* ScCo3B2 in P6/mmm: HSE06 electronic density of states near the Fermi level (within about 0.2 eV) 0.307 states/eV per atom
* NaMgLaAg in F-43m: r2SCAN electronic density of states near the Fermi level (within about 0.2 eV) 0.902 states/eV per atom, average Fermi velocity 3.485 10⁵ m/s, direction-averaged Drude plasma frequency 3.875 eV, product of resistivity and electron mean free path, averaged over directions 13.41 10⁻¹⁶ Ω m²